Relaxed structures from a DFT study of interstitial O near the interface of amorphous HfO2 on amorphous SiO2

They can include metastable forms and reference structures, such as a clean host or a free molecule. Learned potentials proposed many of the starting structures, and made any amorphous part.

A periodic cell (Hf40O151Si35), relaxed in r2SCAN:
226
Lattice="11 0 0 0 11 0 0 0 24.3671" pbc="T T T"
Si 8.006 2.372 0.238
O 7.005 3.663 0.16
Hf 8.119 7.448 0.175
Hf 3.386 10.751 0.259
O 1.237 3.248 0.596
O 0.841 8.706 0.61
Hf 4.438 7.604 0.901
O 7.058 1.249 0.997
O 9.335 2.807 1.105
Hf 10.636 4.625 1.156
O 6.359 8.18 1.214
O 1.737 0.21 1.36
O 8.786 5.807 1.455
O 9.151 8.668 1.543
Hf 10.892 10.384 1.46
Hf 7.33 10.107 1.597
O 4.067 0.899 1.878
O 3.604 9.286 1.874
O 9.086 0.143 2.039
Hf 2.29 2.097 2.085
O 0.703 5.867 2.303
O 4.215 3.381 2.536
O 3.526 6.714 2.462
Hf 5.708 1.969 2.728
O 0.224 1.385 2.931
O 7.432 3.02 3.004
O 5.877 10.801 2.975
Hf 9.299 1.891 3.139
O 0.3 9.128 3.082
O 9.868 4.129 3.243
Hf 7.959 4.979 3.171
Hf 1.683 7.599 3.23
O 1.57 3.455 3.423
O 7.629 9.175 3.413
Hf 9.418 8.285 3.515
Hf 3.77 10.453 3.516
O 6.038 5.527 3.591
Hf 4.071 5.094 3.677
O 2.621 1.029 3.941
O 8.391 6.653 4.323
O 8.23 0.608 4.405
Hf 0.439 4.969 4.355
O 10.983 7.075 4.464
O 2.829 8.742 4.45
O 2.258 5.968 4.585
O 5.45 1.691 4.668
Hf 6.694 10.146 4.906
Hf 1.184 1.97 5.013
O 10.06 2.331 5.182
O 3.95 3.881 5.32
O 4.701 10.202 5.252
O 7.669 4.421 5.444
O 9.39 9.071 5.415
O 6.189 8.197 5.451
O 4.551 6.283 5.565
O 0.349 0.162 5.712
Hf 6.615 6.24 5.665
O 1.346 3.872 5.838
Hf 9.27 0.324 6.107
O 10.228 5.268 6.062
Hf 4.173 8.367 6.131
Hf 9.918 7.272 6.304
Hf 4.514 2.204 6.355
O 2.49 1.634 6.625
Hf 9.097 3.606 6.568
Hf 2.828 5.148 6.59
O 7.366 10.63 6.74
O 8.088 6.789 7.06
O 8.436 1.815 7.171
O 0.56 8.026 7.161
O 2.842 9.723 7.34
Hf 0.891 10.07 7.26
O 3.214 7.02 7.444
O 4.954 0.563 7.541
O 5.989 2.89 7.601
O 9.869 10.31 7.796
O 3.49 3.679 7.934
O 5.14 8.742 7.897
O 0.053 3.023 8.003
O 1.322 5.489 8.025
O 5.875 5.762 8.087
Hf 6.829 0.978 8.251
Hf 1.881 2.238 8.503
O 8.835 4.233 8.486
O 0.962 0.449 8.72
Hf 1.745 7.389 8.814
Hf 7.832 6.028 8.948
Hf 4.08 10.34 8.943
Hf 5.171 4.002 9.231
Hf 10.865 4.616 9.204
O 9.844 6.507 9.187
Hf 4.952 7.362 9.326
O 3.396 1.28 9.498
O 0.489 8.924 9.599
O 6.145 10.444 9.594
O 8.494 1.115 9.664
O 3.239 8.491 9.661
O 6.989 7.595 9.805
Hf 10.149 10.792 9.758
O 3.797 5.791 9.884
O 6.027 2.198 10.052
O 6.92 4.63 10.204
O 1.43 3.522 10.261
O 1.089 6.241 10.486
Hf 8.025 2.913 10.579
O 9.111 9.253 10.657
O 9.886 3.713 10.881
Hf 10.454 7.654 10.877
O 4.047 3.637 10.989
Hf 7.103 9.346 10.987
O 10.889 0.899 11.16
O 5.168 8.319 11.276
O 3.936 10.582 11.25
Hf 4.239 1.667 11.388
Hf 2.62 5.045 11.397
Hf 0.307 2.626 11.89
O 9.024 6.607 11.884
Si 4.226 9.298 12.183
O 7.396 10.884 12.151
O 2.413 1.905 12.333
O 7.902 2.433 12.444
O 0.412 7.892 12.554
O 5.48 1.554 12.903
O 3.532 5.936 12.89
O 7.301 8.188 12.946
Si 7.047 1.178 13.039
O 1.046 4.357 12.976
O 2.977 8.696 13.008
Si 8.445 7.048 13.304
O 5.268 9.731 13.386
Si 1.881 1.449 13.832
O 0.345 1.903 13.765
O 2.057 10.881 14.003
Si 0.109 7.628 14.106
Si 6.204 8.642 14.116
O 7.734 5.881 14.16
O 9.646 4.17 14.255
Si 4.328 6.045 14.275
O 9.5 7.821 14.272
Si 0.245 4.581 14.417
O 5.388 7.288 14.38
Si 2.376 9.365 14.37
O 5.042 4.604 14.53
O 7.496 0.886 14.565
O 0.438 6.161 14.659
O 2.782 2.245 14.889
O 1.032 8.669 14.92
Si 8.396 4.759 15.133
O 7.094 9.325 15.277
O 3.385 6.309 15.58
O 3.478 9.336 15.56
O 7.179 3.833 15.726
Si 7.626 10.818 15.746
O 0.678 3.893 15.812
Si 5.556 3.945 15.926
O 4.895 2.506 16.303
Si 3.341 2.051 16.39
O 9.113 5.413 16.426
O 9.119 10.892 16.387
O 3.023 0.546 16.844
O 6.627 0.227 16.934
O 0.214 1.471 16.909
Si 3.296 9.98 17.037
Si 0.819 2.986 17.134
O 4.98 4.91 17.122
Si 4.039 6.243 17.065
O 2.423 2.938 17.399
O 5.062 7.464 17.385
Si 9.938 0.683 17.548
O 2.195 9.09 17.814
Si 8.73 5.732 17.956
O 7.347 6.51 17.975
O 4.576 9.943 17.971
O 2.838 6.448 18.132
Si 6.068 10.418 18.192
O 9.067 1.839 18.318
O 0.046 3.56 18.451
Si 6.256 7.542 18.48
O 6.883 9.045 18.512
O 9.863 6.66 18.59
O 10.34 10.624 18.712
O 8.558 4.369 18.8
Si 2.369 7.846 18.845
Si 9.595 3.173 19.093
O 6.064 0.438 19.414
O 0.998 7.631 19.59
Si 10.491 7.274 19.926
O 5.747 7.091 19.955
O 3.42 8.262 19.998
Si 9.85 10.251 20.218
O 9.748 8.647 20.366
O 8.401 10.88 20.537
Si 7.002 0.655 20.68
O 9.645 2.974 20.716
O 7.178 2.236 20.868
Si 4.505 7.513 20.91
O 10.464 6.181 21.126
O 10.901 10.883 21.274
O 3.842 6.233 21.63
Si 8.356 2.952 21.71
O 6.191 0.079 21.948
O 5.029 8.64 21.953
O 7.849 4.42 22.158
O 1.037 1.868 22.608
O 1.099 7.508 22.63
Si 0.473 0.336 22.706
O 5.232 4.29 22.695
Si 10.746 6.554 22.682
Si 5.888 9.736 22.735
O 2.62 4.094 22.791
Si 3.869 5.159 22.86
O 7.269 8.858 22.983
O 1.775 10.276 23.005
O 8.542 2.078 23.084
O 9.529 7.415 23.227
Si 6.687 4.678 23.281
Si 2.001 2.796 23.539
Si 1.634 8.667 23.596
O 10.889 5.291 23.69
O 6.729 6.181 23.793
O 3.223 8.602 23.914
O 10.536 0.089 23.965
O 8.047 9.603 23.968
O 3.126 1.788 24.14
O 3.908 5.973 24.244
O 5.314 10.207 24.168

A periodic cell (Hf40O151Si35, charge +2), relaxed in r2SCAN:
226
Lattice="11 0 0 0 11 0 0 0 24.3671" pbc="T T T"
Hf 8.13 7.292 0.119
O 7.793 0.891 0.308
Hf 3.308 10.644 0.288
O 0.912 8.553 0.486
O 1.291 3.299 0.555
Hf 4.303 7.465 0.907
O 9.421 2.866 1.127
Hf 10.651 4.63 1.157
Hf 10.809 10.174 1.191
O 1.598 0.213 1.339
O 6.2 7.885 1.325
O 8.97 8.867 1.419
O 8.791 5.876 1.544
Hf 7.004 9.793 1.543
O 7.31 0.922 1.698
O 4.024 0.826 1.895
O 3.431 9.205 1.88
Hf 2.369 2.064 1.971
O 0.673 5.806 2.359
O 9.857 0.337 2.452
O 3.434 6.604 2.472
O 4.11 3.324 2.636
Hf 5.621 1.903 2.895
O 0.403 2.098 2.932
O 0.25 8.98 2.892
O 7.287 3.109 2.996
O 5.666 10.64 3.058
Hf 9.11 1.972 3.198
Hf 1.645 7.539 3.223
O 9.762 4.154 3.329
Hf 7.903 5.059 3.284
O 1.237 3.273 3.366
O 7.545 9.164 3.378
Hf 9.373 8.348 3.483
Hf 3.62 10.376 3.568
O 5.998 5.574 3.713
Hf 4.069 5.104 3.778
O 2.515 1.024 3.926
O 8.029 0.654 4.39
Hf 0.282 5.027 4.441
O 8.402 6.723 4.39
O 10.939 7.108 4.476
O 2.736 8.675 4.488
O 2.186 5.87 4.577
O 5.38 1.651 4.777
Hf 6.564 10.092 4.935
Hf 1.152 1.898 5.156
O 9.991 2.256 5.179
O 3.839 3.82 5.342
O 9.328 9.143 5.336
O 4.566 10.18 5.315
O 7.663 4.462 5.507
O 6.083 8.154 5.479
O 4.454 6.227 5.635
O 0.289 0.125 5.753
O 1.252 3.856 5.796
Hf 6.529 6.21 5.85
Hf 9.168 0.301 6.07
O 10.156 5.316 6.125
Hf 4.077 8.351 6.201
Hf 9.813 7.32 6.285
Hf 4.437 2.206 6.472
Hf 2.743 5.121 6.636
O 2.417 1.619 6.71
Hf 9.089 3.572 6.661
O 7.268 10.626 6.735
O 8.038 6.877 7.128
O 8.359 1.801 7.166
O 0.464 8.014 7.155
O 2.736 9.697 7.421
Hf 0.78 10.046 7.362
O 3.12 6.997 7.463
O 4.879 0.55 7.595
O 5.933 2.892 7.647
O 9.743 10.33 7.796
O 5.064 8.727 7.936
O 10.971 3.061 7.982
O 3.43 3.664 7.963
O 5.875 5.781 8.047
O 1.264 5.47 8.06
Hf 6.761 0.97 8.286
O 8.767 4.247 8.527
Hf 1.796 2.238 8.613
O 0.821 0.497 8.761
Hf 1.674 7.392 8.827
Hf 7.809 6.069 9.01
Hf 4.017 10.317 9.01
O 9.816 6.51 9.236
Hf 5.115 4.016 9.294
Hf 10.802 4.628 9.261
Hf 4.911 7.363 9.397
O 3.31 1.25 9.531
O 0.434 8.964 9.542
O 6.088 10.446 9.633
O 8.415 1.171 9.678
O 3.184 8.45 9.709
O 6.939 7.615 9.848
Hf 10.021 10.857 9.779
O 3.82 5.755 9.907
O 5.956 2.213 10.09
O 6.851 4.669 10.236
O 1.36 3.518 10.277
O 1.074 6.279 10.527
Hf 7.95 2.951 10.635
O 9.05 9.281 10.657
O 9.829 3.714 10.916
Hf 10.43 7.721 10.9
O 3.972 3.62 11.025
Hf 7.05 9.364 11.057
O 10.79 0.902 11.206
O 5.122 8.313 11.32
O 3.881 10.559 11.287
Hf 4.185 1.649 11.428
Hf 2.593 5.06 11.474
Hf 0.251 2.613 11.948
O 9.008 6.663 11.878
Si 4.183 9.287 12.242
O 7.377 10.933 12.166
O 2.35 1.87 12.331
O 7.828 2.481 12.493
O 0.345 8.056 12.571
O 5.421 1.552 12.931
O 1.083 4.367 12.921
O 3.523 5.918 12.971
O 7.29 8.226 12.987
Si 6.994 1.204 13.08
O 2.958 8.668 13.082
Si 8.426 7.069 13.312
O 5.255 9.745 13.406
O 0.349 1.916 13.815
Si 1.877 1.426 13.858
O 2.032 10.859 14.023
O 7.731 5.852 14.1
Si 0.079 7.694 14.118
O 9.709 4.191 14.19
Si 6.191 8.671 14.169
Si 4.355 6.04 14.348
O 9.47 7.813 14.31
Si 0.295 4.633 14.364
O 5.394 7.305 14.407
Si 2.353 9.358 14.439
O 7.429 0.916 14.603
O 5.101 4.611 14.564
O 0.49 6.21 14.551
O 2.864 2.18 14.867
O 0.996 8.688 14.989
Si 8.448 4.765 15.074
O 7.067 9.376 15.326
O 3.462 9.319 15.616
O 7.277 3.816 15.697
O 0.81 3.939 15.711
O 3.483 6.291 15.707
Si 7.684 10.848 15.765
Si 5.66 3.931 15.935
O 9.249 10.899 16.212
O 5.005 2.48 16.27
O 9.19 5.492 16.312
Si 3.454 2.027 16.365
O 0.362 1.481 16.772
O 3.127 0.547 16.899
Si 0.957 3.002 17.009
O 6.868 0.283 17.079
Si 3.397 9.98 17.094
O 5.148 4.883 17.168
Si 4.226 6.233 17.156
O 2.546 2.971 17.324
Si 10.072 0.683 17.376
O 5.285 7.439 17.415
Si 8.923 5.765 17.873
O 4.762 9.932 17.889
O 2.373 9.1 17.985
O 9.19 1.84 18.126
O 7.611 6.619 18.063
O 0.164 3.598 18.286
O 3.11 6.476 18.305
Si 6.211 10.433 18.262
O 10.178 6.56 18.483
Si 6.444 7.566 18.541
O 10.454 10.62 18.547
O 8.662 4.365 18.631
O 7.031 9.075 18.599
Si 9.716 3.18 18.871
Si 2.603 7.861 19.013
O 6.109 0.362 19.561
O 1.227 7.542 19.73
Si 10.676 7.219 19.853
O 5.926 7.095 20.012
Si 10.002 10.216 20.047
O 3.636 8.337 20.186
O 9.917 8.612 20.195
O 9.815 2.985 20.48
O 8.564 10.822 20.451
Si 7.16 0.537 20.749
O 7.36 2.112 20.968
Si 4.744 7.522 21.031
O 10.447 6.165 21.084
O 0.081 10.852 21.092
Si 8.593 2.985 21.511
O 4.002 6.233 21.677
O 7.941 4.409 21.92
O 6.485 10.931 22.083
O 5.404 8.487 22.184
O 1.136 7.418 22.534
Si 0.519 0.28 22.569
O 1.094 1.809 22.597
O 5.304 4.18 22.61
Si 10.735 6.541 22.627
O 2.694 4.03 22.726
Si 3.963 5.074 22.812
O 9.139 2.296 22.895
Si 6.148 9.67 22.988
O 1.81 10.222 22.968
Si 6.8 4.548 23.072
O 9.555 7.46 23.206
Si 2.033 2.775 23.506
Si 1.697 8.579 23.466
O 6.878 6.04 23.643
O 10.819 5.307 23.695
O 10.475 10.948 23.735
O 3.281 8.539 23.823
O 7.435 9.136 23.805
O 3.112 1.76 24.209
Si 8.414 2.411 24.319
O 7.184 3.458 24.25
O 3.989 5.813 24.25
O 5.307 10.234 24.313

A periodic cell (Hf40O151Si35, charge +2), relaxed in r2SCAN:
226
Lattice="11 0 0 0 11 0 0 0 24.3671" pbc="T T T"
O 6.985 3.721 0.099
Hf 7.996 7.435 0.087
Si 7.934 2.385 0.165
Hf 3.231 10.641 0.249
O 1.178 3.307 0.544
O 0.796 8.57 0.46
O 6.96 1.277 0.942
Hf 4.329 7.543 0.917
O 9.253 2.868 1.045
Hf 10.556 4.667 1.061
Hf 10.699 10.13 1.174
O 8.704 5.821 1.266
O 6.223 8.083 1.275
O 1.45 0.204 1.372
O 8.995 8.722 1.489
Hf 7.303 10.144 1.552
O 9.113 0.299 1.839
O 3.422 9.247 1.839
O 3.898 0.81 1.903
Hf 2.271 2.055 1.94
O 0.576 5.805 2.35
O 3.372 6.685 2.477
O 4.01 3.302 2.568
Hf 5.589 1.896 2.688
O 0.325 2.09 2.828
O 7.324 2.985 2.939
Hf 7.804 5.002 2.896
O 5.783 10.798 2.892
O 0.184 9.006 2.978
Hf 9.196 2.049 3.071
O 9.684 4.218 3.142
Hf 1.549 7.469 3.279
O 1.126 3.188 3.4
O 5.912 5.52 3.394
O 7.659 9.386 3.468
Hf 3.497 10.391 3.521
Hf 9.35 8.34 3.633
Hf 3.999 5.096 3.66
O 2.376 1.002 3.945
O 8.187 6.671 4.025
O 9.508 0.21 4.234
O 8.133 0.771 4.392
Hf 0.171 4.905 4.484
O 2.69 8.68 4.463
O 2.126 5.833 4.554
O 10.842 7.007 4.597
O 5.512 1.615 4.671
Hf 6.473 10.245 4.878
O 10.097 2.689 5.078
O 4.497 10.252 5.21
Hf 1.13 1.913 5.285
O 3.933 3.844 5.284
O 7.509 4.439 5.334
O 6.048 8.291 5.318
Hf 6.618 6.331 5.425
O 4.529 6.269 5.496
O 9.319 8.885 5.613
O 1.361 3.873 5.793
O 0.337 0.198 6.077
O 10.087 5.213 6.199
Hf 4.093 8.393 6.159
Hf 9.233 10.971 6.29
Hf 4.559 2.235 6.365
Hf 8.843 3.563 6.517
Hf 2.837 5.136 6.583
Hf 9.945 7.201 6.628
O 2.547 1.682 6.716
O 7.255 10.57 6.702
O 7.915 6.714 6.986
O 8.507 1.677 7.113
O 0.687 7.983 7.22
O 2.881 9.824 7.324
O 4.992 0.613 7.534
O 3.24 6.996 7.456
O 6.102 2.912 7.562
Hf 0.939 9.982 7.579
O 3.553 3.709 7.944
O 5.143 8.741 7.875
O 0.115 2.957 8.006
O 1.333 5.436 7.99
O 9.832 10.161 7.988
Hf 6.859 0.996 8.274
O 5.744 5.738 8.31
O 8.785 4.197 8.468
Hf 1.91 2.246 8.627
Hf 7.755 6.022 8.945
O 9.809 6.589 8.879
O 0.955 0.465 8.957
Hf 1.844 7.256 8.953
Hf 4.144 10.384 8.969
Hf 10.831 4.574 9.128
Hf 5.211 3.942 9.245
Hf 4.925 7.407 9.351
O 3.48 1.321 9.533
O 3.241 8.623 9.616
O 0.563 8.848 9.607
O 6.193 10.456 9.569
O 8.526 1.169 9.676
O 6.981 7.641 9.763
Hf 10.104 10.894 9.927
O 6.071 2.193 10.036
O 3.47 6.074 9.994
O 1.425 3.503 10.294
O 6.934 4.629 10.259
O 0.891 6.106 10.458
Hf 8.043 2.952 10.64
O 9.127 9.279 10.709
Hf 10.416 7.62 10.802
O 9.895 3.754 10.865
O 4.057 3.736 10.973
Hf 7.106 9.348 11.016
O 5.153 8.361 11.272
O 4.006 10.648 11.294
O 10.779 0.929 11.393
Hf 4.219 1.724 11.459
Hf 2.581 5.08 11.519
O 8.895 6.578 11.663
Hf 0.291 2.7 11.969
Si 4.231 9.335 12.217
O 7.373 10.911 12.15
O 2.406 1.978 12.368
O 7.94 2.445 12.492
O 0.394 7.725 12.469
O 5.5 1.617 12.915
O 7.266 8.149 12.905
O 2.924 8.743 12.95
O 1.068 4.415 13.021
O 3.523 5.907 13.048
Si 7.058 1.198 13.073
Si 8.373 6.937 13.143
O 5.268 9.707 13.438
Si 1.899 1.494 13.886
O 0.393 2.032 13.862
O 7.703 5.717 13.947
O 2.013 10.918 13.949
Si 0.068 7.566 14.04
O 9.451 7.655 14.115
Si 6.24 8.628 14.148
O 9.73 4.2 14.341
Si 2.268 9.39 14.308
Si 4.377 6.02 14.418
O 5.44 7.273 14.444
Si 0.319 4.605 14.517
O 7.47 0.889 14.594
O 5.095 4.574 14.624
O 0.514 6.192 14.731
O 0.872 8.745 14.775
O 2.894 2.184 14.923
Si 8.401 4.786 15.094
O 7.186 9.335 15.249
O 3.32 9.269 15.515
O 7.279 3.78 15.713
Si 7.788 10.805 15.728
O 3.557 6.283 15.806
O 0.793 3.944 15.909
Si 5.667 3.861 15.975
O 9.356 10.911 16.151
O 5.054 2.387 16.283
O 8.947 5.68 16.324
Si 3.495 1.974 16.413
O 0.426 1.446 16.825
O 3.173 0.485 16.912
Si 3.423 9.906 16.994
O 7.027 0.183 17.089
Si 1.013 2.946 17.166
O 5.132 4.751 17.24
Si 4.302 6.157 17.252
Si 10.124 0.644 17.389
O 2.617 2.912 17.401
O 5.473 7.247 17.503
O 4.907 9.759 17.52
Si 8.982 5.74 17.933
O 2.469 9.076 17.992
O 9.263 1.763 18.218
Si 6.238 10.309 18.169
O 3.204 6.479 18.402
O 10.315 6.518 18.4
O 0.292 3.404 18.548
O 7.756 6.53 18.536
O 10.467 10.528 18.517
O 8.836 4.279 18.58
Si 6.51 7.468 18.723
O 7.038 8.996 18.67
Si 9.774 3.07 19.037
Si 2.656 7.873 19.064
O 5.976 0.251 19.441
O 1.249 7.585 19.734
Si 10.7 7.218 19.797
Si 9.935 10.186 20.009
O 9.879 8.579 20.142
O 5.883 7.069 20.165
O 3.657 8.399 20.249
O 8.483 10.817 20.34
Si 7.051 0.519 20.602
O 9.662 2.9 20.666
O 7.2 2.112 20.754
O 10.412 6.169 21.019
O 10.983 10.845 21.078
Si 4.711 7.561 21.152
Si 8.337 2.871 21.604
O 3.888 6.313 21.784
O 7.809 4.342 22.026
O 6.408 10.961 21.966
O 5.425 8.499 22.297
Si 0.445 0.264 22.548
O 1.015 7.489 22.486
O 0.981 1.814 22.596
O 5.199 4.23 22.641
Si 10.624 6.59 22.565
O 2.602 4.062 22.764
Si 3.863 5.12 22.887
O 1.756 10.231 22.948
O 8.486 2.057 23.035
Si 6.107 9.795 22.993
Si 6.67 4.656 23.143
O 9.412 7.483 23.122
Si 1.925 2.79 23.499
Si 1.615 8.588 23.453
O 10.788 5.361 23.621
O 6.729 6.193 23.578
O 10.419 10.884 23.713
O 3.191 8.52 23.835
O 7.452 9.437 23.859
O 2.989 1.769 24.219
O 5.139 10.383 24.164
O 3.928 5.833 24.338

A periodic cell (Hf40O151Si35, charge +1, net moment 1 μB), relaxed in r2SCAN:
226
Lattice="11 0 0 0 11 0 0 0 24.3671" pbc="T T T"
Hf 8.063 7.472 -0.001
O 7.12 3.741 0.108
Si 8.032 2.39 0.179
Hf 3.326 10.734 0.183
O 0.839 8.675 0.525
O 1.369 3.185 0.558
O 7.042 1.291 0.927
O 9.153 5.889 0.945
Hf 4.348 7.569 0.896
O 9.376 2.766 1.063
Hf 10.768 4.513 1.062
O 6.234 8.107 1.125
O 1.627 0.268 1.228
O 9.065 8.783 1.303
Hf 10.808 10.317 1.305
Hf 7.25 10.107 1.427
O 3.963 0.882 1.877
O 3.452 9.248 1.864
O 9.038 0.145 1.951
Hf 2.228 2.035 2.139
O 8.451 6.353 2.147
O 0.754 5.767 2.28
O 4.136 3.362 2.542
O 3.467 6.687 2.509
Hf 5.643 1.946 2.692
O 0.207 1.42 2.946
O 5.846 10.8 2.919
O 7.397 2.953 3.03
O 0.159 9.055 2.95
Hf 9.253 1.84 3.073
O 9.812 4.15 3.153
Hf 1.623 7.604 3.219
O 7.516 9.079 3.227
Hf 9.269 8.16 3.298
Hf 3.745 10.407 3.481
O 1.561 3.41 3.57
Hf 7.864 4.846 3.562
Hf 3.987 5.068 3.698
O 5.953 5.43 3.765
O 2.525 0.91 3.95
O 8.182 0.549 4.34
Hf 0.35 4.969 4.295
O 10.868 7.042 4.335
O 2.745 8.737 4.466
O 5.322 1.72 4.622
O 2.161 5.948 4.64
O 8.281 6.669 4.572
Hf 6.706 10.032 4.817
Hf 1.085 1.832 5.019
O 10.006 2.288 5.166
O 4.713 10.153 5.201
O 9.212 9.062 5.257
O 3.823 3.881 5.363
O 6.137 8.148 5.505
O 7.649 4.376 5.572
O 4.442 6.304 5.624
O 0.265 0.059 5.695
O 1.264 3.824 5.863
Hf 6.518 6.231 5.872
O 10.19 5.248 6
Hf 9.18 0.264 6.062
Hf 4.109 8.389 6.15
Hf 9.768 7.295 6.165
Hf 4.446 2.183 6.348
O 2.421 1.612 6.621
Hf 2.807 5.204 6.633
Hf 9.165 3.545 6.662
O 7.27 10.628 6.675
O 0.448 7.994 7.096
O 8.402 1.777 7.165
O 8.081 6.799 7.169
Hf 0.784 10.021 7.295
O 2.748 9.693 7.382
O 4.87 0.539 7.539
O 3.202 7.022 7.529
O 5.92 2.86 7.594
O 0.053 3.127 7.845
O 9.756 10.254 7.772
O 5.082 8.745 7.914
O 3.428 3.678 7.952
O 1.265 5.508 8.011
O 5.867 5.755 8.051
Hf 6.758 0.948 8.222
Hf 1.859 2.219 8.52
O 8.832 4.214 8.542
O 0.8 0.511 8.679
Hf 1.665 7.41 8.799
Hf 7.824 6.031 9.031
Hf 4.034 10.308 8.97
Hf 5.117 3.981 9.256
Hf 10.851 4.645 9.261
O 9.825 6.473 9.297
Hf 4.895 7.35 9.348
O 3.315 1.242 9.503
O 0.43 8.948 9.548
O 8.427 1.122 9.646
O 6.104 10.438 9.598
O 3.179 8.464 9.696
Hf 10.044 10.813 9.743
O 6.932 7.591 9.822
O 3.838 5.742 9.932
O 5.962 2.186 10.054
O 1.38 3.495 10.234
O 6.865 4.615 10.212
O 1.092 6.246 10.491
Hf 7.981 2.907 10.583
O 9.058 9.253 10.661
O 9.863 3.677 10.889
Hf 10.424 7.691 10.908
O 3.982 3.602 11.016
Hf 7.049 9.342 11.02
O 10.814 0.865 11.173
O 5.126 8.303 11.29
O 3.904 10.557 11.261
Hf 4.206 1.636 11.407
Hf 2.615 5.045 11.473
Hf 0.283 2.582 11.904
O 8.99 6.63 11.882
Si 4.187 9.277 12.209
O 7.363 10.898 12.151
O 2.369 1.85 12.327
O 7.852 2.445 12.444
O 0.377 7.915 12.576
O 5.439 1.548 12.914
O 1.071 4.333 12.946
O 3.514 5.903 12.995
O 7.285 8.196 12.979
O 2.938 8.673 13.025
Si 7.011 1.185 13.052
Si 8.415 7.035 13.319
O 5.244 9.725 13.391
Si 1.864 1.412 13.847
O 0.34 1.913 13.788
O 1.977 10.841 14.003
O 7.729 5.832 14.138
Si 0.084 7.608 14.129
O 9.684 4.154 14.228
Si 6.19 8.662 14.155
O 9.477 7.775 14.301
Si 0.279 4.558 14.406
Si 4.35 6.033 14.371
O 5.388 7.3 14.412
Si 2.324 9.338 14.389
O 7.462 0.911 14.573
O 5.093 4.602 14.586
O 0.475 6.138 14.621
O 2.833 2.159 14.876
O 0.992 8.641 14.96
Si 8.435 4.738 15.117
O 7.079 9.379 15.297
O 3.435 9.304 15.556
O 7.254 3.787 15.721
O 3.493 6.283 15.74
Si 7.701 10.85 15.745
O 0.741 3.883 15.794
Si 5.638 3.901 15.953
O 9.252 10.916 16.232
O 4.981 2.446 16.259
Si 3.429 2.003 16.372
O 9.166 5.435 16.375
O 0.344 1.444 16.847
O 3.118 0.519 16.896
Si 3.397 9.949 17.038
O 6.879 0.285 17.052
Si 0.931 2.96 17.105
O 5.111 4.825 17.198
Si 4.23 6.202 17.194
O 2.536 2.94 17.35
Si 10.041 0.667 17.446
O 5.334 7.361 17.444
O 4.808 9.849 17.728
Si 8.968 5.728 17.945
O 2.398 9.087 17.964
O 9.19 1.822 18.237
O 7.652 6.571 18.166
Si 6.209 10.391 18.196
O 3.115 6.479 18.337
O 0.198 3.495 18.453
O 10.235 6.569 18.464
Si 6.476 7.535 18.581
O 7.049 9.053 18.561
O 10.389 10.571 18.59
O 8.749 4.358 18.763
Si 2.626 7.881 19.032
Si 9.73 3.123 19.058
O 6.011 0.318 19.479
O 1.235 7.631 19.745
Si 10.699 7.23 19.854
O 5.948 7.117 20.06
Si 9.903 10.192 20.093
O 3.676 8.365 20.183
O 9.87 8.581 20.218
O 8.439 10.784 20.441
Si 7.048 0.568 20.669
O 9.728 2.894 20.677
O 7.256 2.153 20.78
O 10.536 6.125 21.038
Si 4.764 7.557 21.075
O 10.942 10.87 21.144
Si 8.41 2.892 21.628
O 4.004 6.276 21.712
O 6.32 0.051 22.006
O 7.883 4.365 22.031
O 5.436 8.54 22.205
Si 0.456 0.297 22.602
O 1.019 1.837 22.598
Si 10.735 6.514 22.599
O 1.101 7.45 22.588
O 2.673 4.064 22.748
O 5.273 4.215 22.683
Si 3.935 5.12 22.864
O 1.755 10.241 22.93
O 8.568 2.064 23.037
O 9.487 7.407 23.047
Si 6.135 9.793 22.96
Si 6.75 4.654 23.166
Si 2.09 2.723 23.455
Si 1.636 8.633 23.509
O 10.909 5.245 23.612
O 6.778 6.194 23.571
O 7.538 9.417 23.697
O 3.234 8.589 23.83
O 10.455 10.983 23.805
O 3.227 1.677 23.925
O 3.942 5.884 24.286
O 5.298 10.32 24.268
